Calculations on gaseous HfCl4(NCMe)⁻ (doublet, anion of: (acetonitrile)tetrachlorohafnium) with ωB97X-D3(BJ) yield a largest Cl-Hf-N angle of 169 degrees.
With ωB97X-D3(BJ), we obtain for gaseous HfCl4(NCMe)⁺ (doublet, cation of: (acetonitrile)tetrachlorohafnium) a largest Cl-Hf-N angle of 147 degrees.